Calculations on a neutral N vacancy defect in V4CP2N (P-3m1) (supercell size: 32 atoms) with DFT-PBEsol yield an electronic density of states near the Fermi level (within about 0.4 eV) of 0.542 states/eV per atom. Calculations on GaBa (I4/mmm) with optB88-vdW (remark: doubtful: the cells may differ in a second way, such as a distortion that only some of them made, so their differences needn't come from the stated change) yield an electronic density of states near the Fermi level (within about 0.4 eV) of 0.752 states/eV per atom. With DFT-r2SCAN, we obtain for a neutral Mg vacancy defect in GaScMg (P31m) (supercell size: 27 atoms) an electronic density of states near the Fermi level (within about 0.4 eV) of 0.436 states/eV per atom. With DFT-r2SCAN, we obtain for Sb on the Bi site in BiSn2Au6 (C2/c) (site fraction 1/4) an electronic density of states near the Fermi level (within about 0.4 eV) of 0.362 states/eV per atom. With N12, we obtain for a neutral Rh vacancy in RuRh4 (C2/m) (30-atom cell) an electronic density of states near the Fermi level (within about 0.4 eV) of 1.324 states/eV per atom. With DFT-PBEsol, we obtain for MoW6Nb (P4/mmm) an electronic density of states near the Fermi level (within about 0.4 eV) of 0.435 states/eV per atom. With rev-vdW-DF2, we obtain for Si substituting for Sb in BaRh2Sb (R-3m) (1 in 8) an electronic density of states near the Fermi level (within about 0.4 eV) of 0.638 states/eV per atom. Calculations on CuAu (R-3m) with r²SCAN+rVV10 yield an electronic density of states near the Fermi level (within about 0.4 eV) of 0.295 states/eV per atom. Calculations on FeIr4 (C2/m) with DFT-r2SCAN yield an electronic density of states near the Fermi level (within about 0.4 eV) of 0.772 states/eV per atom and a maximum atom-resolved spin moment of 3.205 μ_B. Calculations on Ba on the Sr site in Al2InMgSr (Imm2) (site fraction 1/9) with DFT-PBEsol yield an electronic density of states near the Fermi level (within about 0.4 eV) of 0.309 states/eV per atom. With MS1, we obtain for B on the C site (next to 3 Mo and 3 Ta) in Mo5Ta2C3N4 (P-6m2) (doped with 11.1% boron) an electronic density of states near the Fermi level (within about 0.4 eV) of 0.422 states/eV per atom. Calculations on Ag on the Pt site in ZnPtIrMg (F-43m) (site fraction 1/8) with r²SCAN+D3(BJ) yield an electronic density of states near the Fermi level (within about 0.4 eV) of 0.260 states/eV per atom.